Calculated properties

Calculations on C5H4O4 in Cmcm, No. 63 with HSE06 hybrid DFT yield a calculated band gap of 6.20 eV.
With r2SCAN meta-GGA, we obtain for LiYBe2H8 in P-3m1, No. 164 a hole mass (in the ab plane) of 0.95 m_e and a hole mass (along c) of 1.4 m_e.
With r2SCAN meta-GGA, we obtain for Fe2Pt2Cu3 in C2/m a states at the Fermi level per eV per atom of its element (Fe 3d) of 0.65, a states at the Fermi level per eV per atom of its element (Pt 5d) of 0.33 and a states at the Fermi level per eV per atom of its element (Cu 3d) of 0.12.
Calculations on RbYb(SO4)2 in P2/c, No. 13 with r2SCAN meta-GGA yield an other spins edge below the valence band top of 0.13 eV and an other spins edge above the conduction band bottom of 5.85 eV.
With r2SCAN meta-GGA, we obtain for Ti3Pt4As4 in I-42m, No. 121 a mean Bader charge (Ti) of 1.59 e, a mean Bader charge (Pt) of -1.01 e and a mean Bader charge (As) of -0.18 e.
With r2SCAN meta-GGA, we obtain for Ag6MgF12 in R-3, No. 148 a states at the Fermi level per eV per atom of its element (Ag 4d) of 0.70 and a states at the Fermi level per eV per atom of its element (F 2p) of 0.17.
With r²SCAN+U, we obtain for LiV2(PO4)(P2O7) in C2, No. 5 a nearest neighbours (P–O) of 1.50 Å, a nearest neighbours (V–O) of 1.90 Å and a nearest neighbours (Li–O) of 2.09 Å.
With r2SCAN meta-GGA, we obtain for La2Cu3Ga5 in P-4m2, No. 115 a formation energy of -0.54 eV/atom.
Calculations on C11H20Cl3GaN2 in P-1, No. 2 with r²SCAN+rVV10 yield a nearest neighbours (H–C) of 1.09 Å, a nearest neighbours (N–C) of 1.35 Å, a nearest neighbours (C–C) of 1.37 Å, a nearest neighbours (Ga–C) of 1.99 Å and a nearest neighbours (Ga–Cl) of 2.19 Å.
Calculations on LaIrSbO in P4/nmm, No. 129 with r2SCAN meta-GGA yield an electrons per atom (filled shells, La 5d) of 1.4, a band centre from the Fermi level (filled shells, La 5d) of -4.69 eV, an electrons per atom (filled shells, La 4f) of 0.2, a band centre from the Fermi level (filled shells, La 4f) of -3.63 eV, an electrons per atom (filled shells, Ir 5d) of 8.2 and a band centre from the Fermi level (filled shells, Ir 5d) of -3.34 eV.
Calculations on Ir2InGa2 in P4/mbm, No. 127 with r2SCAN meta-GGA yield an absorption of a small sphere in water (400 to 700 nm) of 15 μm²/μm³ and an absorption of a small sphere in water (700 to 1350 nm) of 4.8 μm²/μm³.
Calculations on BaPb(SO4)2 in Pmc21, No. 26 with r²SCAN shifted to the HSE06 gap yield a refractive index at long wavelengths of 1.78, an electronic permittivity of 3.16, a refractive index at 589 nm of 1.80, a birefringence at long wavelengths of 0.019, a birefringence at 589 nm of 0.019 and a Abbe number of 54.